Simulation summary

* CrBiS₂ (R3̄m, #166): HISS calculated VBM–CBM gap 0.00 eV
* zinc aluminate (P4̄2m, #111): GW (G0W0 from r2SCAN) calculated VBM–CBM gap 5.87 eV
* Ta2W4C3N3 (P3m1): PBEsol mean atomic volume 10.4 Å3/atom
* W3GaC2 (P63/mmc), at 16 GPa: OFR2 mean atomic volume 11.7 Å3/atom
* MgPb₃TeS₂Se (P1, #1): HSE06 calculated VBM–CBM gap 1.13 eV
* Ta4ZnPbC2 (P-6m2): PBEsol DOS within ~0.2 eV of EF 0.474 states/eV per atom
* ScB₃N₄ (Cm, #8): r2SCAN+rVV10 directional harmonic mean hole mass ⟨1/mh*⟩⁻¹ 0.754 m_e
* Y6ScInN8 (P2/m), -1.5% biaxial strain in the (100) plane: r2SCAN calculated lowest direct bandgap 0.865 eV
* La₂YIn₃S₆ (C2/m, #12): HSE06 effective mass of electrons 0.72 m_e
* Ti₃S₃Se₂Te (P3m1, #156): r2SCAN+rVV10 (remark: doubtful: it includes the strain energy of another functional's geometry) formation energy -1.36 eV atom⁻¹
* Ca3Al2O6 (I4/mmm): rigid-ion Morse (force field) arithmetic mean of the Voigt and Reuss shear moduli 45.85 GPa, VRH Young's modulus 124.9 GPa, elastic tensor component C11 197.1 GPa, elastic tensor component C12 190.0 GPa, elastic tensor component C13 80.43 GPa, elastic tensor component C33 264.6 GPa [observed: Ca3Al2O6 (Pa-3): Young's modulus = 145 GPa]
* SrCaIrAuIn₄ (P1, #1), +1% biaxial strain in the (001) plane: r2SCAN DOS within ~0.4 eV of EF 0.444 states/eV per atom, energy relative to the unstrained structure 1.342 meV per atom, ⟨σ∥⟩ (tension positive) 0.892 GPa
* Na2SeO4 (Cmcm), -0.75% uniaxial strain along [010]: HSE06@PBE calculated VBM–CBM gap 5.51 eV
* arsenic(III) fluoride (Ama2, #40): r2SCAN+rVV10 median photon energy hν for optical transitions 10.03 eV
* Mn₃FePb₂F₁₂ (C2, #5): PBEsol lowest zone-centre optic mode frequency (negative when imaginary) -172.6 cm-1
* SrAl₆Zn₄ (P6̄m2, #187): OFR2 calculated VBM–CBM gap 0.00 eV